Simulation summary

* tetragonal MgYSn2 (space group #121), Mg_Y (q = 0) (12-fold site), 32-atom cell: r2SCAN mean radial displacement of the defect's first coordination shell (positive outward) -0.032 Å, maximum host-atom displacement Δr_max 0.064 Å
* RbNa4I5 (space group C2/m), (010) surface, 6.9 Å film: HSE06 ionization potential (IP) 5.9 eV
* TlHgInCl6 (space group P312), neutral Cl interstitial, 27-atom cell: TASK total spin moment m_s of the cell 1 μ_B, maximum local spin moment 0.534 μ_B
* trigonal ScIn2N3 (space group #156): DD-r²SCANH calculated maximum bandgap in the neighbourhood of the Fermi energy 1.745 eV, calculated HOMO-LUMO energy gap ΔE_HL 1.745 eV
* corundum-type V2O3, (11-20)-oriented surface, 7.2 Å film: PBEsol (remark: doubtful: the cells may be in different spin or electronic states, so their differences needn't come from the stated change) N(E) within ~0.2 eV of E_F 0.524 states/eV per atom, spin polarisation near the Fermi level 13.28 %, maximum local spin moment 0.756 μ_B
* rhombohedral KAcSeTe (space group #160), (11-20)-oriented surface, 9.3 Å film: SG4 conduction band minimum below the vacuum level 2.2 eV
* hexagonal BaLaPt8B2 (space group #191), Va_Pt (q = 0) (6-fold site), 36-atom cell: HSE06 N(E) within ~0.4 eV of E_F 0.243 states/eV per atom
* trigonal TiHf2C2N (space group #156): r2SCAN N(E) within ~0.4 eV of E_F 0.204 states/eV per atom
* orthorhombic AuAg5Zn6 (space group #65), Al_Zn (next to 6 Ag and 2 Au), 1 in 18: PET-OMat-S (machine-learned potential) ΔE_sub -0.2 eV
* hexagonal Hf2ZrMo3N6 (space group #189), (10-10)-oriented surface, 13.2 Å film: PBEsol N(E) within ~0.2 eV of E_F 0.392 states/eV per atom
* C15 NbCo2 (space group Fd-3m), Ru substituting for Co, 1 in 16: PBEsol ΔE_sub 0.3 eV
* rhombohedral La5As4Bi (space group #166): PET-OMat-S (machine-learned potential) Hill shear modulus 32.19 GPa, Young's modulus (Voigt–Reuss–Hill average) 81.81 GPa, stiffness matrix element C11 98.84 GPa, stiffness matrix element C12 35.11 GPa, stiffness matrix element C13 44.01 GPa, stiffness matrix element C33 90.89 GPa
* tetragonal LaZn3Si (space group #107), Va_Zn (q = 0) (4-fold site), 25-atom cell, from the pure elements: PBEsol E_form 1.5 eV
* monoclinic SbAsO3 (space group #14), 2D form, 1 layer: rVV10 ionization potential (IP) 6.1 eV
* trigonal GaBP2 (space group #156), (11-20)-oriented surface, 7.0 Å film: MS0 conduction band minimum below the vacuum level 4.0 eV
* orthorhombic Ti3AuAl2 (space group #65): r2SCAN lattice parameter a 3.911 Å, b 11.82 Å, length of lattice vector c 4.175 Å, calculated density 6.787 g cm⁻³, average nearest-neighbor distance ⟨d_NN⟩ 2.746 Å, closest atom–atom distance 2.719 Å